Within TASK, Mg3Au2Ag2 [R-3m] is found to have a near-Fermi-level density of states (DOS, window half-width ≈ 0.2 eV) of 0.253 states/eV per atom. Pb substituting for Ag in MgAg2GeS4 [Pmn21] (6.25% Pb) was studied in optB88-vdW, where its computed E_LUMO − E_HOMO equals 0.000 eV.